| Formula | Space group | System | Functional | Remark | Result |
|---|---|---|---|---|---|
| CHNH2 adsorption on Si-terminated MnP-type RhSi(011), axes ordered b < a < c | - | - | rev-vdW-DF2 | this method missed its lab check | ΔE_f (vs. CH4(g), NH3(g), H2(g)) 1.14 eV |
| B2 AlNi | - | Cu incorporated on the Ni sublattice | PBEsol | not checked against measurements | ΔE^f (hydrostatic, ΔV/V_0 = -1.5%) 32 meV; ΔE^f (hydrostatic, ΔV/V_0 = +1.5%) -32 meV; change in defect formation energy at -2% biaxial strain in the (001) plane 31 meV; change in defect formation energy at +2% biaxial strain in the (001) plane -28 meV; strain-induced shift in formation energy, uniaxial stress along [100], ε = -1% 4 meV; strain-induced shift in formation energy, uniaxial stress along [100], ε = +1% -5 meV |
| polar orthorhombic (Pca21) ZrO2 with Gd on 6.25% of the cation sites, Ti on 3.12% of the cation sites and compensating vacancies on 1.56% of the O sites | - | stress-free, one quasi-random Zr29Gd2TiO63 cell, single domain, axis 1 the long one and 3 along the polarization as counted from fluorite | r2SCAN+rVV10 | - | e33 (clamped-ion) 0.60 C/m²; internal-strain contribution to the piezoelectric constant e33 -2.05 C/m²; C33 (clamped-ion) 419 GPa |
| Cu | Fm-3m, No. 225 | substrate-free layer, 5.06 nm thick, parallel to the (110) plane, d = 40 ML, current parallel to [001], T = 300 K | r²SCAN | not checked against measurements | ballistic Landauer conductance per width 64.4 G₀/nm; G_ballistic/A 0.987 ×10¹⁵ S/m²; area-normalized ballistic conductance relative to bulk 0.892; conductivity ratio σ/σ_bulk assuming equal, constant relaxation times 0.819 |